## clean c-TaN(100) with a distorted structure, surface Ta atom (bonded to 5 N, and to C of the adsorbate; 0.5 Å below the adsorbate-free surface's top heavy atom) beside reacted acetic acid (split into C2H3O (on Ta) and OH (on Ta)), coverage 0.65 per nm²
PBEsol ΔSCF on r2SCAN+rVV10 geometries results
remark: its lab check passed, but had no case like this; the thin slab distorts; the surface is metastable, as it has a lower form; the slab is probably too thin, so it may be 0.4 eV off; other products may be lower
core-level Ta 4f7/2 binding-energy shift (relative to the substrate's own line): -0.62 eV

## low-cristobalite SiO2 (101) facet terminated by single silanols at 4.9/nm², Ta atom (in Cl4Ta; bonded to 4 Cl, and to 2 O of the surface) of the adsorbed product of the step O-H* + TaCl5 → O-TaCl4* + HCl, coverage 0.61 per nm²
HSE06 ΔSCF on r2SCAN+rVV10 geometries results
remark: not checked against measurements; the product may have lower forms; less sure for a transition metal in a compound
core-level Ta 4f7/2 binding-energy shift (relative to Ta bonded to 5 Cl in gaseous TaCl5): -0.68 eV